Task: estimate the HISS+SOC result for Cd2Hg4Se3S3 [P1].
Answer: cell volume per atom 26.8 Å3/atom

Task: estimate the PET-OMAD-S (machine-learned potential) result for Ga₃BNSb₃ [Amm2, no. 38] (remark: without LO-TO splitting).
Answer: highest optical phonon frequency at Γ 605 cm⁻¹

Q: What does r2SCAN+D3(BJ) give for Mg4Nb2O9 [P63/m] (remark: doubtful)?
A: The mh* (harmonic average over directions) is 1.945 m0.

Task: estimate the PET-MAD-S 1.6 (machine-learned potential) result for pyrite-type SnO₂ [Pa3̄, no. 205] (+1% uniaxial strain along [111]).
Answer: lowest zone-centre optic mode frequency (negative when imaginary) 107.9 cm⁻¹

Q: What does TM give for Sc2HfIr2 [P-3m1]?
A: The computed band-gap energy is 0.00 eV.

Q: What does SevenNet-l3i5 (machine-learned potential) give for Rb2NaAlF6 [P-3m1]?
A: The Voigt–Reuss–Hill shear modulus is 8.52 GPa, the Hill-averaged Young's modulus is 21.53 GPa, the elastic stiffness c11 is 33.44 GPa, the elastic stiffness c12 is 10.74 GPa, the elastic stiffness c13 is -1.25 GPa and the elastic stiffness c33 is 53.72 GPa.

Q: What does PBE0 give for Cd₆SSe₂Te₃ [P3m1, no. 156]?
A: The computed min. direct gap is 1.585 eV.

Q: What does PBEsol give for Ca2AuO2Cl [R-3m]?
A: The Voigt–Reuss–Hill shear modulus is 22.53 GPa, the Hill-averaged Young's modulus is 60.64 GPa, the elastic stiffness c11 is 101.0 GPa, the elastic stiffness c12 is 54.18 GPa and the elastic stiffness c13 is 40.98 GPa.

Task: estimate the optPBE-vdW result for MgCoGe [P4/nmm] (-0.75% biaxial strain in the (001) plane) (remark: without LO-TO splitting).
Answer: highest optical phonon frequency at Γ 288 cm⁻¹

Q: What does r2SCAN-L give for CaPtN [P4/mmm, no. 123]?
A: The near-Fermi-level density of states (DOS, window half-width ≈ 0.2 eV) is 0.354 states/eV per atom and the mean Fermi velocity ⟨vF⟩ is 7.166 10⁵ m/s.

Q: What does SCAN give for SnGe₄C [P3m1, no. 156]?
A: The near-Fermi-level density of states (DOS, window half-width ≈ 0.2 eV) is 0.168 states/eV per atom.

Task: estimate the PBEsol result for LaPtGe₂Si [I4mm, no. 107].
Answer: room-temperature resistivity 18.5 μΩ·cm